Relaxed structures from a DFT study of the Ga vacancy at the As core of the perfect 60° dislocation in GaAs (F-43m)

They can include metastable forms and reference structures, such as a clean host or a free molecule. Learned potentials proposed many of the starting structures, and made any amorphous part.

The defect in the dipole's cell (As288Ga287, charge +1), relaxed in r2SCAN:
575
Lattice="18.9511 -19.7375 -0.8986 22.6495 19.7375 0.508 0 0 16.0337" pbc="T T T"
As 24.813 -0.435 -0.2
As 23.002 -3.709 0.038
Ga 18.323 -2.877 0.028
Ga 25.311 -2.87 0.037
As 16.078 -3.738 0.116
As 20.695 -16.87 0.191
Ga 23.095 -16.058 0.155
As 23.218 -13.582 0.225
As 25.614 -10.273 0.244
Ga 20.931 -9.46 0.227
As 20.866 -6.996 0.177
As 27.953 -6.903 0.226
Ga 16.25 -6.188 0.231
Ga 23.173 -6.174 0.159
As 30.335 -3.422 0.204
Ga 11.483 -2.965 0.196
Ga 16.146 -16.034 0.257
As 16.288 -13.579 0.317
Ga 25.575 -12.767 0.252
Ga 18.593 -12.743 0.259
As 18.624 -10.284 0.267
Ga 27.953 -9.417 0.293
Ga 30.298 -5.975 0.287
Ga 14.066 -9.488 0.381
As 13.998 -7.063 0.389
As 11.78 -10.288 0.499
Ga 9.393 -6.229 0.528
As 9.266 -3.791 0.499
Ga 32.883 -2.73 0.497
As 7.139 -7.072 0.695
As 40.463 -0.438 0.655
As 33.526 -0.314 0.73
Ga 35.94 0.45 0.685
Ga 5.202 -2.889 0.794
Ga 8.75 0.365 0.805
As 36.482 2.874 0.827
As 6.042 -0.524 0.906
Ga 1.244 0.431 1.038
Ga 32.15 3.958 0.998
As 32.138 6.346 1.048
Ga 34.448 7.04 0.95
As 8.958 2.823 1.081
As 29.915 3.094 1.137
Ga 29.816 10.257 1.146
Ga 27.568 7.055 1.233
As 27.522 9.475 1.242
Ga 11.428 3.555 1.321
As 11.347 6.074 1.285
As 13.668 9.479 1.294
Ga 22.973 10.271 1.345
Ga 25.327 13.566 1.313
Ga 25.449 3.733 1.422
As 18.414 6.163 1.429
As 25.316 6.176 1.355
Ga 13.682 6.968 1.354
Ga 20.719 6.983 1.414
As 20.669 9.444 1.379
Ga 16.012 10.292 1.36
As 23.022 12.728 1.366
As 16.065 12.776 1.36
Ga 18.424 13.565 1.396
As 25.521 16.021 1.382
As 16.265 2.867 1.51
As 23.211 2.855 1.524
Ga 18.571 3.699 1.524
As 18.623 16.028 1.454
Ga 20.996 16.866 1.459
As 14.368 -0.486 1.66
Ga 16.636 0.421 1.708
As 21.349 -0.44 1.793
As 28.269 -0.355 1.8
Ga 23.61 0.419 1.763
Ga 21.779 -2.882 2.013
As 19.499 -3.714 2.052
As 26.593 -3.652 2.085
Ga 14.853 -2.905 2.065
Ga 28.943 -2.766 2.138
Ga 30.278 0.893 2.078
As 17.235 -16.88 2.244
Ga 19.577 -16.029 2.202
Ga 22.063 -12.754 2.232
As 22.1 -10.283 2.232
Ga 24.428 -9.459 2.238
As 17.404 -7.004 2.235
As 24.382 -6.98 2.18
Ga 19.687 -6.173 2.172
Ga 26.708 -6.13 2.206
As 19.729 -13.569 2.255
Ga 15.191 -12.729 2.336
As 29.122 -10.297 2.317
Ga 17.482 -9.455 2.276
As 31.475 -6.872 2.322
As 12.622 -3.753 2.259
As 15.199 -10.293 2.368
Ga 12.804 -6.195 2.35
Ga 10.611 -9.459 2.489
As 10.543 -7.035 2.51
Ga 33.854 -6.112 2.46
As 34.02 -3.629 2.507
Ga 36.459 -2.854 2.565
Ga 6.061 -6.215 2.722
Ga 8.445 -3.049 2.697
As 37.002 -0.427 2.677
Ga 39.391 0.423 2.666
As 6.156 -3.781 2.808
Ga 32.59 0.726 2.776
Ga 4.88 0.376 2.934
Ga 35.48 3.791 2.851
As 35.549 6.215 2.93
As 9.156 -0.7 3
As 2.42 -0.439 2.98
As 33.189 3.081 2.97
As 5.282 2.83 3.062
Ga 7.71 3.593 3.113
Ga 31.004 7.105 3.074
As 30.963 9.508 3.128
Ga 28.77 3.89 3.159
As 7.792 6.097 3.157
As 28.726 6.298 3.218
Ga 10.154 6.918 3.267
As 24.113 9.447 3.341
Ga 12.492 10.338 3.278
Ga 26.394 10.29 3.262
As 26.418 12.728 3.304
As 12.693 2.752 3.383
As 26.602 2.908 3.432
As 14.893 6.15 3.385
As 21.886 6.157 3.423
Ga 17.22 6.983 3.419
Ga 24.165 6.999 3.362
As 17.185 9.457 3.373
Ga 19.514 10.27 3.383
As 19.575 12.735 3.394
Ga 21.905 13.564 3.381
As 22.119 16.022 3.438
Ga 24.464 16.882 3.399
Ga 15.011 3.669 3.476
Ga 22.043 3.701 3.512
Ga 13.169 0.299 3.613
As 19.766 2.862 3.553
Ga 20.128 0.414 3.749
As 17.85 -0.43 3.765
As 24.81 -0.433 3.81
Ga 27.036 0.495 3.751
As 22.998 -3.709 4.045
Ga 18.286 -2.87 4.018
Ga 25.307 -2.868 4.045
As 16.032 -3.727 4.092
As 20.697 -16.873 4.194
Ga 23.081 -16.062 4.184
As 23.218 -13.588 4.234
Ga 20.933 -9.464 4.236
As 20.863 -6.998 4.184
As 27.952 -6.914 4.234
Ga 16.23 -6.174 4.226
Ga 23.17 -6.174 4.166
As 30.332 -3.428 4.21
Ga 16.154 -16.034 4.263
As 16.291 -13.578 4.324
Ga 25.578 -12.792 4.266
Ga 18.597 -12.743 4.268
As 18.624 -10.283 4.275
As 25.615 -10.292 4.25
Ga 27.953 -9.433 4.303
As 13.961 -7.012 4.345
Ga 30.295 -5.983 4.295
Ga 14.048 -9.448 4.362
Ga 11.631 -3.033 4.388
As 11.135 -0.667 4.443
As 11.763 -10.251 4.47
Ga 32.879 -2.733 4.502
Ga 9.444 -6.341 4.588
As 40.506 -0.44 4.639
As 7.147 -7.058 4.702
As 9.436 -3.95 4.684
As 33.527 -0.317 4.736
Ga 35.941 0.449 4.69
Ga 5.18 -2.878 4.848
As 36.488 2.872 4.831
Ga 34.442 7.069 4.939
As 5.819 -0.474 5.023
Ga 1.312 0.422 4.998
Ga 32.152 3.962 5.004
Ga 8.249 0.371 5.06
As 29.917 3.096 5.143
As 32.14 6.351 5.052
As 8.878 2.774 5.158
Ga 27.567 7.06 5.239
Ga 29.809 10.27 5.151
Ga 11.385 3.496 5.336
As 11.331 6.032 5.299
As 13.662 9.463 5.303
As 27.521 9.481 5.25
Ga 25.328 13.575 5.327
Ga 25.447 3.735 5.43
As 18.411 6.161 5.437
As 25.316 6.179 5.362
Ga 13.666 6.947 5.365
Ga 20.717 6.984 5.422
As 20.671 9.444 5.386
Ga 16.007 10.284 5.368
Ga 22.975 10.275 5.353
As 23.025 12.732 5.376
As 16.066 12.77 5.367
Ga 18.428 13.564 5.4
As 25.511 16.028 5.398
As 16.258 2.854 5.52
As 23.209 2.857 5.531
Ga 18.562 3.698 5.532
As 18.638 16.028 5.455
Ga 21.021 16.867 5.451
As 14.417 -0.505 5.719
Ga 16.661 0.409 5.75
As 21.329 -0.438 5.797
As 28.272 -0.355 5.805
Ga 23.597 0.418 5.769
As 19.478 -3.71 6.046
Ga 21.763 -2.881 6.013
As 26.594 -3.652 6.09
Ga 14.907 -2.912 6.11
Ga 28.943 -2.767 6.144
Ga 30.281 0.895 6.084
As 17.241 -16.883 6.25
Ga 19.585 -16.037 6.216
Ga 22.067 -12.763 6.249
As 22.101 -10.289 6.241
Ga 24.428 -9.465 6.244
As 17.389 -6.996 6.234
As 24.382 -6.984 6.183
Ga 19.675 -6.169 6.173
Ga 26.707 -6.131 6.211
As 19.732 -13.575 6.262
Ga 15.187 -12.715 6.333
As 29.12 -10.311 6.328
Ga 17.474 -9.449 6.278
As 31.473 -6.877 6.329
As 15.186 -10.273 6.353
Ga 12.85 -6.268 6.4
As 12.727 -3.854 6.382
Ga 10.629 -9.517 6.514
Ga 33.852 -6.115 6.465
As 34.019 -3.631 6.509
As 10.591 -7.114 6.56
Ga 36.459 -2.854 6.56
Ga 6.064 -6.228 6.734
As 37.014 -0.428 6.674
Ga 39.411 0.419 6.653
As 6.153 -3.795 6.835
Ga 8.441 -3.07 6.759
Ga 32.594 0.727 6.78
Ga 35.48 3.799 6.847
As 35.545 6.225 6.919
As 2.338 -0.432 7.027
Ga 4.728 0.417 7.024
As 33.192 3.082 6.973
As 5.246 2.845 7.109
Ga 31.001 7.1 7.078
As 30.963 9.501 7.128
As 9.018 -0.703 7.194
Ga 7.682 3.603 7.173
Ga 28.769 3.886 7.165
As 7.78 6.099 7.193
As 28.724 6.293 7.223
Ga 10.15 6.898 7.284
As 24.11 9.446 7.349
Ga 12.488 10.33 7.287
Ga 26.392 10.288 7.271
As 26.418 12.725 7.316
As 12.672 2.727 7.395
As 26.601 2.906 7.438
As 14.883 6.136 7.395
As 21.884 6.155 7.43
Ga 17.212 6.974 7.427
Ga 24.164 6.997 7.37
As 17.18 9.45 7.381
Ga 19.51 10.265 7.39
As 19.57 12.731 7.401
Ga 21.899 13.561 7.388
As 22.107 16.02 7.45
Ga 24.448 16.877 7.419
Ga 14.996 3.653 7.481
Ga 22.041 3.7 7.52
Ga 13.113 0.273 7.629
As 19.764 2.859 7.56
As 17.857 -0.436 7.803
As 24.809 -0.435 7.812
Ga 20.132 0.413 7.773
Ga 27.035 0.491 7.754
As 22.994 -3.71 8.044
Ga 18.312 -2.874 8.043
Ga 25.304 -2.871 8.048
As 16.065 -3.73 8.137
As 20.692 -16.871 8.22
Ga 23.087 -16.061 8.248
Ga 20.928 -9.462 8.239
As 20.858 -6.996 8.184
As 27.953 -6.908 8.238
Ga 16.246 -6.18 8.25
Ga 23.167 -6.175 8.168
As 30.336 -3.424 8.216
Ga 16.15 -16.033 8.264
As 16.286 -13.575 8.321
As 23.217 -13.585 8.261
Ga 25.575 -12.776 8.295
Ga 18.593 -12.744 8.272
As 18.619 -10.283 8.275
As 25.614 -10.28 8.261
Ga 27.953 -9.424 8.307
Ga 30.297 -5.978 8.3
Ga 14.065 -9.483 8.386
As 13.994 -7.056 8.39
Ga 11.618 -3.039 8.411
As 11.784 -10.299 8.488
Ga 32.886 -2.73 8.507
As 11.083 -0.677 8.534
Ga 9.452 -6.394 8.602
As 7.148 -7.087 8.706
As 9.446 -4.007 8.707
As 40.464 -0.442 8.658
As 33.536 -0.314 8.739
Ga 35.952 0.453 8.689
As 36.483 2.881 8.833
Ga 5.164 -2.91 8.877
Ga 1.243 0.433 9.039
Ga 32.151 3.955 9.008
Ga 34.452 7.033 8.951
As 5.719 -0.487 9.071
As 29.916 3.09 9.148
As 32.14 6.342 9.056
Ga 8.098 0.372 9.211
As 8.846 2.753 9.22
Ga 27.565 7.049 9.246
Ga 29.81 10.245 9.155
As 11.323 6.011 9.318
As 13.657 9.456 9.312
As 27.518 9.467 9.256
Ga 25.317 13.561 9.337
Ga 11.367 3.457 9.358
Ga 25.447 3.73 9.436
As 18.407 6.152 9.443
As 25.314 6.173 9.369
Ga 13.656 6.935 9.376
Ga 20.713 6.977 9.429
As 20.665 9.438 9.394
Ga 16.002 10.278 9.375
Ga 22.968 10.267 9.361
As 23.015 12.724 9.383
As 16.058 12.765 9.373
Ga 18.417 13.559 9.405
As 25.493 16.013 9.414
As 16.25 2.846 9.528
As 23.21 2.853 9.537
Ga 18.559 3.688 9.539
As 18.614 16.024 9.459
Ga 20.985 16.864 9.452
As 14.349 -0.506 9.779
As 21.349 -0.443 9.805
As 28.27 -0.357 9.811
Ga 16.625 0.399 9.772
Ga 23.61 0.416 9.776
Ga 21.781 -2.885 10.025
As 19.501 -3.716 10.063
As 26.593 -3.652 10.095
Ga 14.91 -2.908 10.14
Ga 28.943 -2.767 10.15
Ga 30.283 0.887 10.082
Ga 19.567 -16.029 10.228
As 22.096 -10.278 10.248
As 17.405 -7.007 10.249
As 24.379 -6.975 10.189
Ga 19.688 -6.175 10.186
Ga 26.707 -6.13 10.217
As 17.226 -16.879 10.259
As 19.724 -13.568 10.271
Ga 15.191 -12.735 10.346
Ga 22.059 -12.749 10.261
As 29.124 -10.287 10.329
Ga 17.481 -9.459 10.289
Ga 24.423 -9.452 10.25
As 31.476 -6.866 10.335
As 15.198 -10.3 10.373
Ga 12.848 -6.287 10.416
As 12.729 -3.864 10.392
Ga 10.639 -9.563 10.519
Ga 33.855 -6.108 10.473
As 34.02 -3.626 10.52
As 10.603 -7.169 10.563
Ga 36.459 -2.851 10.575
Ga 6.057 -6.262 10.731
As 37.001 -0.424 10.688
Ga 39.39 0.424 10.674
Ga 8.464 -3.156 10.772
Ga 32.595 0.725 10.785
As 6.145 -3.839 10.851
Ga 35.48 3.79 10.863
As 35.546 6.214 10.941
Ga 4.667 0.431 11.041
As 33.189 3.081 10.983
As 2.286 -0.437 11.052
Ga 31.001 7.082 11.084
As 30.964 9.479 11.133
As 5.297 2.833 11.151
Ga 28.769 3.876 11.172
As 7.788 6.114 11.207
As 28.722 6.282 11.23
Ga 7.799 3.613 11.304
Ga 10.151 6.93 11.291
Ga 12.493 10.346 11.291
Ga 26.386 10.269 11.276
As 26.406 12.701 11.321
As 8.871 -0.789 11.446
As 26.6 2.901 11.446
As 14.885 6.139 11.405
As 21.881 6.149 11.437
Ga 17.213 6.971 11.432
Ga 24.16 6.988 11.377
As 17.176 9.448 11.388
As 24.102 9.434 11.356
Ga 19.503 10.26 11.396
As 19.556 12.726 11.407
Ga 21.88 13.552 11.392
As 22.061 16.014 11.447
Ga 24.387 16.873 11.408
As 12.658 2.769 11.455
Ga 15.002 3.654 11.492
Ga 22.042 3.696 11.526
As 19.767 2.856 11.566
As 17.878 -0.441 11.796
As 24.814 -0.437 11.823
Ga 13.184 0.36 11.771
Ga 20.148 0.411 11.771
Ga 27.039 0.489 11.764
As 16.083 -3.743 12.141
As 23.003 -3.71 12.059
Ga 18.326 -2.878 12.052
Ga 25.311 -2.871 12.059
As 20.678 -16.865 12.226
Ga 23.069 -16.057 12.232
As 20.865 -6.995 12.199
As 27.953 -6.902 12.247
Ga 23.173 -6.174 12.181
As 30.335 -3.422 12.225
Ga 16.146 -16.036 12.281
As 16.286 -13.58 12.34
As 23.216 -13.578 12.262
Ga 25.574 -12.753 12.289
Ga 18.591 -12.744 12.284
As 18.623 -10.285 12.29
As 25.61 -10.263 12.267
Ga 20.93 -9.46 12.251
Ga 27.953 -9.417 12.314
Ga 16.254 -6.193 12.259
Ga 30.297 -5.975 12.309
Ga 14.066 -9.499 12.394
As 14.002 -7.075 12.396
As 11.777 -10.292 12.52
Ga 11.62 -3.179 12.452
Ga 32.883 -2.729 12.519
Ga 9.451 -6.498 12.6
As 7.133 -7.129 12.706
As 9.447 -4.13 12.694
As 11.086 -0.784 12.677
As 40.456 -0.437 12.677
Ga 35.942 0.45 12.706
Ga 4.962 -3.091 12.849
As 33.527 -0.314 12.751
As 36.481 2.875 12.849
As 5.457 -0.715 13.049
Ga 32.151 3.956 13.021
Ga 34.448 7.038 12.972
Ga 1.231 0.439 13.066
As 32.138 6.343 13.07
As 9.021 2.618 13.201
As 29.915 3.091 13.16
Ga 29.801 10.212 13.158
As 11.371 6.116 13.317
Ga 27.56 7.034 13.253
As 27.507 9.449 13.264
As 13.677 9.496 13.318
Ga 25.263 13.491 13.336
Ga 11.293 3.61 13.36
Ga 25.445 3.724 13.445
As 25.308 6.164 13.378
Ga 13.688 6.992 13.383
Ga 20.71 6.969 13.437
As 20.65 9.425 13.402
Ga 22.95 10.24 13.367
Ga 16.017 10.301 13.385
As 22.97 12.687 13.389
As 16.068 12.783 13.383
Ga 18.426 13.569 13.418
As 25.332 15.926 13.405
As 23.208 2.849 13.546
As 16.265 2.854 13.537
Ga 18.568 3.692 13.546
As 18.406 6.153 13.452
As 18.623 16.032 13.475
Ga 20.996 16.868 13.477
As 7.805 -0.617 13.659
As 14.438 -0.496 13.788
As 21.349 -0.444 13.815
As 28.271 -0.356 13.823
Ga 16.693 0.415 13.765
Ga 23.61 0.413 13.785
Ga 21.784 -2.885 14.037
As 19.504 -3.717 14.077
As 26.596 -3.651 14.108
Ga 14.929 -2.919 14.131
Ga 30.28 0.891 14.101
Ga 19.567 -16.029 14.239
As 24.383 -6.974 14.203
Ga 19.69 -6.175 14.197
Ga 26.709 -6.128 14.229
Ga 28.945 -2.766 14.162
As 17.227 -16.881 14.273
As 19.726 -13.567 14.281
Ga 22.06 -12.746 14.261
As 22.098 -10.276 14.258
As 29.124 -10.276 14.344
Ga 17.481 -9.46 14.301
Ga 24.425 -9.451 14.263
As 17.408 -7.009 14.262
As 31.476 -6.862 14.346
Ga 15.189 -12.731 14.361
As 15.197 -10.294 14.391
Ga 12.856 -6.334 14.425
As 12.772 -3.92 14.405
Ga 33.856 -6.106 14.485
As 34.02 -3.624 14.531
Ga 8.196 -3.009 14.451
Ga 10.626 -9.538 14.556
As 10.585 -7.136 14.611
Ga 36.458 -2.852 14.589
As 36.997 -0.425 14.702
Ga 39.385 0.423 14.693
As 6.029 -3.949 14.798
Ga 32.592 0.725 14.8
Ga 35.478 3.79 14.876
As 33.188 3.081 14.995
Ga 7.798 3.635 15.044
As 35.547 6.214 14.956
As 2.304 -0.435 15.065
Ga 4.709 0.388 15.106
As 5.305 2.819 15.094
Ga 30.999 7.09 15.1
Ga 28.768 3.881 15.184
As 7.789 6.129 15.193
As 28.721 6.288 15.243
As 30.958 9.49 15.151
Ga 28.668 13.39 15.241
As 10.858 -0.654 15.344
Ga 10.153 6.945 15.284
Ga 26.368 10.241 15.286
Ga 12.495 10.351 15.301
As 26.369 12.664 15.322
As 12.701 2.814 15.392
As 21.876 6.145 15.448
As 14.902 6.162 15.408
Ga 17.225 6.987 15.445
Ga 24.155 6.977 15.388
As 24.089 9.418 15.365
As 17.185 9.461 15.398
Ga 19.511 10.268 15.409
As 19.564 12.733 15.421
Ga 21.889 13.556 15.411
As 26.6 2.904 15.456
Ga 15.023 3.682 15.502
Ga 22.041 3.693 15.537
As 22.079 16.016 15.476
Ga 24.409 16.874 15.457
As 19.767 2.856 15.577
Ga 13.106 0.377 15.654
As 17.885 -0.438 15.808
Ga 20.153 0.413 15.784
Ga 27.037 0.491 15.775
